crystal, space group, case, functional, remark, result
TiSeTe, "P3m1, No. 156", -, rev-vdW-DF2, -, electronic density of states near the Fermi level (within about 0.2 eV) 0.431 states/eV per atom; mean Fermi speed 3.487 10⁵ m/s
Ni3Co3Ga2 intermetallic, "Pmmm, No. 47", -, optB88-vdW, -, electronic density of states near the Fermi level (within about 0.2 eV) 1.117 states/eV per atom; DOS spin polarization near EF -64.46 %; maximum site-projected spin moment 1.377 Bohr magnetons
HgSnSeTe, Amm2, -, HSE, -, electronic density of states near the Fermi level (within about 0.2 eV) 0.353 states/eV per atom; mean Fermi speed 10.33 10⁵ m/s
YNi4Cd, F-43m, -, HSE, -, electronic density of states near the Fermi level (within about 0.2 eV) 0.361 states/eV per atom
HfPd4Zn intermetallic, "F-43m, No. 216", -, HSE, -, electronic density of states near the Fermi level (within about 0.2 eV) 0.421 states/eV per atom
Mg4Pd3Au intermetallic, "R-3m, No. 166", -, GGA-PBEsol, -, electronic density of states near the Fermi level (within about 0.2 eV) 0.339 states/eV per atom
CaSn2Bi2, R-3m, -1% biaxial strain in the (10-10) plane, r²SCAN, -, electronic density of states near the Fermi level (within about 0.2 eV) 0.067 states/eV per atom; strain energy per atom 1.371 meV/atom; half-trace of the in-plane stress tensor (compression negative) -0.695 GPa
HfCoGa2 intermetallic, "Cmcm, No. 63", -, HSE, -, electronic density of states near the Fermi level (within about 0.2 eV) 0.331 states/eV per atom
iridium tin sulfide (IrSnS4), "P2/m, No. 10", -, MS0, -, electronic density of states near the Fermi level (within about 0.2 eV) 0.442 states/eV per atom
UIn intermetallic, "P4/mmm, No. 123", -, r²SCAN, -, electronic density of states near the Fermi level (within about 0.2 eV) 1.500 states/eV per atom; mean Fermi speed 3.271 10⁵ m/s; DOS spin polarization near EF 27.96 %
strontium nickel ruthenium germanide (SrNiRuGe2), "I-4m2, No. 119", ε_biax = +1.6% in the (100) plane, GGA-PBEsol, -, electronic density of states near the Fermi level (within about 0.2 eV) 0.381 states/eV per atom; strain energy per atom 3.918 meV/atom; half-trace of the in-plane stress tensor (compression negative) 2.231 GPa
Ta3Os intermetallic, "Pm-3n, No. 223", -, LDA, -, electronic density of states near the Fermi level (within about 0.2 eV) 0.594 states/eV per atom
Mn2Ru3Pt2Ni3, P4/mmm, -, r²SCAN, doubtful, electronic density of states near the Fermi level (within about 0.2 eV) 0.748 states/eV per atom; DOS spin polarization near EF 14.60 %; arithmetic mean of the Voigt and Reuss shear moduli 105.4 GPa; Young's modulus E in the Hill approximation 272.5 GPa; single-crystal elastic constant C11 387.0 GPa; single-crystal elastic constant C12 101.4 GPa
Mo4W5 intermetallic, "C2/m, No. 12", ε_biax = -3% in the (001) plane, LDA (VWN), -, electronic density of states near the Fermi level (within about 0.2 eV) 0.551 states/eV per atom
Ir2NiCuAl6 intermetallic, "Amm2, No. 38", -, GGA-PBEsol, -, electronic density of states near the Fermi level (within about 0.2 eV) 0.337 states/eV per atom
Co7Ru intermetallic, "I4/mmm, No. 139", -, GGA-PBEsol, doubtful: it relaxed to a cell whose proportions differ from the given one's by over 8%, electronic density of states near the Fermi level (within about 0.2 eV) 1.365 states/eV per atom; DOS spin polarization near EF -51.98 %; maximum site-projected spin moment 1.767 Bohr magnetons
TaMo3 intermetallic, "Immm, No. 71", [001] axis strained uniaxially by +1%, optB88-vdW, -, electronic density of states near the Fermi level (within about 0.2 eV) 0.496 states/eV per atom; mean Fermi speed 7.371 10⁵ m/s
PbGe3, P-4m2, "+1% biaxial strain in the (110) plane, other dimensions held", MGGAC, -, electronic density of states near the Fermi level (within about 0.2 eV) 0.024 states/eV per atom
TaHf2Se6, C2/m, -, HSE06+D3(BJ), -, electronic density of states near the Fermi level (within about 0.2 eV) 0.251 states/eV per atom
CoNi2Ga, P4/mmm, -, r²SCAN+rVV10, -, electronic density of states near the Fermi level (within about 0.2 eV) 0.577 states/eV per atom; mean Fermi speed 2.875 10⁵ m/s; DOS spin polarization near EF -62.83 %; maximum site-projected spin moment 1.781 Bohr magnetons; μ_orb of the most magnetic element 0.074 Bohr magnetons
uranium silicide (U3Si), "I4/mcm, No. 140", -, r²SCAN, -, electronic density of states near the Fermi level (within about 0.2 eV) 1.847 states/eV per atom
Ti2AuNiCu2In2, "P-4m2, No. 115", constrained to the Zr2AuNiCu2In2 lattice, r²SCAN, -, electronic density of states near the Fermi level (within about 0.2 eV) 0.345 states/eV per atom
Ta3Fe2Cu intermetallic, "P4/mmm, No. 123", -, MS-PBEl, -, electronic density of states near the Fermi level (within about 0.2 eV) 0.709 states/eV per atom; DOS spin polarization near EF 45.53 %; maximum site-projected spin moment 1.353 Bohr magnetons
titanium niobium nitride (Ti2NbN3), "Immm, No. 71", ε_biax = -3% in the (010) plane, r²SCAN, -, electronic density of states near the Fermi level (within about 0.2 eV) 0.406 states/eV per atom; strain energy per atom 46.31 meV/atom; half-trace of the in-plane stress tensor (compression negative) -26.19 GPa